Computed values

CdSiN$_{2}$ (I$\bar{4}$2d, tetragonal), P = 2 GPa | r2SCAN | change in volume -1.007 %